Simulation summary

Calculations on rhombohedral AlTc₃O₁₂ (space group R3c) with DFT (r2SCAN) yield an average QTAIM atomic volume of Al of 3.2 Å³, an average QTAIM atomic volume of Tc of 11.2 Å³ and an average QTAIM atomic volume of O of 17.4 Å³.
Calculations on YRh2Si2 (space group P4/nmm) with DFT (r2SCAN) yield an average QTAIM atomic volume of Y of 14.6 Å³, an average QTAIM atomic volume of Rh of 20.5 Å³ and an average QTAIM atomic volume of Si of 13.2 Å³.
Calculations on monoclinic NaTlIn₂Cl₄ (space group P2/m) with r2SCAN+rVV10 yield an average QTAIM atomic volume of Na of 10.0 Å³, an average QTAIM atomic volume of Tl of 30.2 Å³, an average QTAIM atomic volume of In of 30.6 Å³ and an average QTAIM atomic volume of Cl of 33.3 Å³.
Calculations on monoclinic CeSeSI₂ (space group C2/m) with r2SCAN+rVV10 yield an average QTAIM atomic volume of Ce of 19.3 Å³, an average QTAIM atomic volume of Se of 33.2 Å³, an average QTAIM atomic volume of S of 28.6 Å³ and an average QTAIM atomic volume of I of 46.3 Å³.